formula & symmetry & case & functional & remark & result \\
\hline
Pt(111)/wz-Al$_{0.67}$Sc$_{0.33}$N(0001)/Pt(111) heterostructure under short-circuit conditions & - & 8 cation planes thick, ordered alloy with zigzag chains of the rarer cation, fcc Pt strained to fit the film, abrupt single-domain model, polarized from bottom to top, with one added H atom in the layer of cation plane 7 from the bottom, one per 55 Å², neutral cell & LDA on r2SCAN+rVV10 geometries & not checked against measurements & formation energy of the added H, relative to H$_2$ at 0 K, uncorrected -0.03 eV \\
GaAl$_3$P$_4$ & P$\bar{4}$3m, #215 & Fe interstitial, alloy with ordered site occupancies & r2SCAN with HSE06 band edges & a lower state may be missing; less sure for a partly filled d or f shell; a charge may not be stable; an unsure finite-size correction & ε(+3/+2) − E$_v$ 0.00 eV; E$_c$ − ε(+3/+2) 2.30 eV \\
dizinc stannate & P4$_1$22, #91 & Pd on the Sn site & DD-RSH-CAM & - & zero-phonon line energy E$_{ZPL}$ for capture of an electron by the defect with charge +1 3.31 eV; reorganisation energy λ for electron capture by a centre of charge +1 1.23 eV; average vibrational quantum for electron capture by a centre of charge +1 46 meV; Huang–Rhys factor (lower bound) for electron capture in the +1 charge state 26.9; classical barrier for nonradiative electron capture in the +1 charge state 0.88 eV; photoluminescence peak energy for radiative recombination of a conduction-band electron with the defect in charge state +1 2.08 eV \\
NF$_3$ on the fully Si–CH$_3$ terminated Si(111) surface & - & molecular adsorption, coverage 0.87 nm⁻² & RPBE-D3//r2SCAN+rVV10 & not checked against measurements & adsorption energy E$_{ads}$ (negative = exothermic) -0.08 eV \\
NiO(100) at zero adsorbate coverage & - & etch step CH3F(g) → CH3 (on 1 Ni) + F (on 1 Ni) (CH3F breaking its C-F bond), in-plane supercell area: 1.38 nm2 & RPBE//r2SCAN+rVV10 & not checked against measurements; no Hubbard U & E$_{ads}$ before reaction (negative = bound) 0.15 eV; reaction energy referenced to the separated reactants 0.54 eV \\
clean hexagonal La$_2$O$_3$(0001) & - & etch step F2(g) → F (on 2 La and 1 O) + F (on 3 La), with the surface's La-O formed (F2 breaking its F-F bond), lateral cell size: 1.20 nm² & r2SCAN+rVV10 & not checked against measurements & ΔE$_{rxn}$ from isolated reactants to product -3.14 eV \\
monoclinic zirconium oxide & - & complex formed by Cl on the O site and La on the Zr site, charge +1, spin 1/2, on the O site with 3 Zr at a mean 2.09 Å, about C1 symmetry, nucleus: Zr with 6 O at 2.03 to 2.32 Å and 1 Cl at 2.49 Å, 2.32 Å from the atom with the most spin & PBEsol on HSE06 geometries & this charge is never the stable one; the isotropic part is numerically unsure by about 3 MHz; the isotropic part lacks core polarization & isotropic ⁹¹Zr HFCC 5.84 MHz \\
bare Ta(110) & - & ordered monolayer of the thiol C11H24S (R-SH → RS* + ½ H2, R = undecyl), 3.72 molecules per nm², 2 per cell & rev-vdW-DF2 & this kind of calculation missed its lab check & monolayer thickness (top atom of the uncoated surface to top atom of the molecules, excluding H) 11.9 Å \\
the gas-phase oxidative addition Pt(CH3)2(CO)2 + CH3CH2I → Pt(C2H5)(CH3)2I(CO)2 & - & - & transition-state theory with Eckart tunneling on PBE0-D3(BJ)//ωB97X-D3(BJ) & the same calculation in ωB97M-V missed its lab check on rates; may be far slower at low pressure; backside and radical paths weren't searched & log₁₀[k$_∞$(100 °C)/(cm³ molec⁻¹ s⁻¹)] -42.5; log₁₀[k$_∞$(200 °C)/(cm³ molec⁻¹ s⁻¹)] -36.7; log₁₀[k$_∞$(300 °C)/(cm³ molec⁻¹ s⁻¹)] -32.9; log₁₀[k$_∞$(400 °C)/(cm³ molec⁻¹ s⁻¹)] -30.2 \\
HfO2 & Pca21 & N on O's site next to N on O's site, charge -1, spin 1/2, on the O site with 3 Hf at a mean 2.10 Å and the O site with 4 Hf at a mean 2.18 Å, about C1 symmetry, nucleus: Hf with 6 O at 2.04 to 2.27 Å and 1 N at 2.17 Å, 2.17 Å from the atom with the most spin & DD-PBE0 on HSE06 geometries & this charge is never the stable one; the electron may be partly the host's own; the isotropic part lacks core polarization & isotropic hyperfine coupling constant of ¹⁷⁷Hf -22.3 MHz; axial part (A∥ − A$_{iso}$)/2 of the ¹⁷⁷Hf hyperfine tensor -0.43 MHz \\
a-SiO$_2$ capped with 2.1 trimethylsiloxy and 2.1 OH groups per nm² & - & Hf atom (bonded to 4 Cl, and to 2 O of the surface) of intact adsorbed HfCl4, θ = 0.69 nm⁻² & r2SCAN on r2SCAN+rVV10 geometries & one small patch, and a learned potential made the glass; the surface is metastable, as it has a lower form & Hf Bader charge (ground state) 2.45 e; final-state Bader charge of Hf, including the core-hole charge 2.47 e; adsorbate Bader electron gain in the core-hole state (overstates charge transfer) 0.17 \\
Ru(0001), with a quarter layer of O in hcp hollows (2×2) & - & Co atom (in C12H9Co2O6; bonded to 5 C) of reacted dicobalt hexacarbonyl tert-butylacetylene (split into C12H9Co2O6 (on O and Ru) and H (on Ru)), coverage 0.57 per nm² & PBEsol ΔSCF on r2SCAN+rVV10 geometries & not checked against measurements; other products may be lower; less sure for a transition metal in a compound & core-level Co 2p3/2 binding-energy shift (relative to Co bonded to 5 C and Co in gaseous CCTBA, after adding the adsorbate-free surface's work function) -2.39 eV \\